Task: estimate the PET-OMat-S (machine-learned potential) result for rhombohedral Sn$_2$AuSb [R$\bar{3}$m, no. 166] (remark: without LO-TO splitting).
Answer: highest optical phonon frequency at Γ 108 cm^-1

Q: What does LDA give for the (010) surface of Ge5Si [P21/m] (6.0 Å film, hydrogen-capped) (remark: doubtful: it includes the strain energy of another functional's geometry)?
A: The surface formation energy with respect to the bulk and H$_2$ molecules is 0.262 J/m2.

Task: estimate the r²SCAN result for a neutral Mg vacancy (13-fold site) in Mg2Ga [P31m] (54-atom cell).
Answer: mean outward relaxation of the nearest neighbours around the defect -0.022 Å and maximum displacement of a host atom from its unrelaxed position 0.213 Å

Task: estimate the r2SCAN+D3(BJ) result for a 2D sheet of monoclinic OsKOCl$_4$ [C2/m, no. 12] (2 ML).
Answer: average nearest-neighbor distance ⟨d$_{NN}$⟩ 2.315 Å, thickness excluding van der Waals radii 9.162 Å and mean layer spacing 5.815 Å

Q: What does TM give for Sc3Au2Cu [P-3m1]?
A: The average DOS within approximately ±0.4 eV of the Fermi level is 0.805 states/eV per atom.

Task: estimate the GGA-PBEsol result for V4Mo5 [C2/m].
Answer: K$_0$ 246 GPa

Q: What does RS-DDH give for a $\mathrm{Pt_{Ag}}$ center in chalcopyrite silver aluminium sulfide (sublattice concentration 1/8)?
A: The calculated energy of the lowest unoccupied state relative to the highest occupied state is 1.776 eV, the net spin magnetic moment per cell is 1 Bohr magnetons and the maximum atom-resolved spin moment is 0.571 Bohr magnetons.

Task: estimate the r²SCAN result for TaPt [P4/nmm].
Answer: average DOS within approximately ±0.2 eV of the Fermi level 0.430 states/eV per atom and average Fermi velocity 5.604 10⁵ m/s